1. Hf3Pd3Al2 (space group Cmcm, orthorhombic), slab: large: r2SCAN (remark: −3.52 eV on another face) ΔE_N* (r2SCAN) -2.28 eV
2. LiZr4Se8(0001) surface (space group R-3m, rhombohedral): r2SCAN ΔE_N* (r2SCAN) 0.35 eV